MS-PBEl gives Fr2H2Pt [#139] (remark: doubtful: it includes the strain energy of another functional's geometry) an energy of formation of -0.2 eV/atom. AM05 predicts that ordered Mg0.2Hg0.8Te [#160] (remark: doubtful: it includes the strain energy of another functional's geometry) has an energy of formation of -0.3 eV/atom. r²SCAN+D4 gives BiCsF6Hg [#149] an energy of formation of -2.3 eV/atom. BEEF-vdW predicts that RhRu4Ti5 [#123] (remark: doubtful: it includes the strain energy of another functional's geometry) has an energy of formation of -0.7 eV/atom. hybrid DFT (HSE06) gives Al5Co2Ta [#139] (remark: doubtful: it includes the strain energy of another functional's geometry) an energy of formation of -0.4 eV/atom. MS2 gives AuCu6Sn [#187] (remark: doubtful: it includes the strain energy of another functional's geometry) an energy of formation of 0.0 eV/atom. DFT (PBEsol) gives ordered In0.5Ga0.5As0.375Sb0.625 [#8] an energy of formation of -0.1 eV/atom. DFT (PBEsol) gives Al2CuHf2Ni3 [#156] an energy of formation of -0.6 eV/atom.